r2SCAN gives cadmium tin copper oxide (CdSn2CuO4) (P4mm) (at 3 GPa) (remark: doubtful) an electronic density of states near the Fermi level (within about 0.2 eV) of 0.118 states/eV per atom.
r2SCAN predicts that ScB5N6 (P-62m) has a calculated smallest valence-to-conduction band gap at the same k-point of 2.918 eV.
GFN1-xTB (tight binding) predicts that GeSi5 (I-4m2) has a lowest q = 0 optical phonon frequency ν_opt (minus sign if imaginary) of 96.30 cm-1.
PBEsol gives PbFCl-type ZrOS (remark: doubtful) a static k value of 21.4.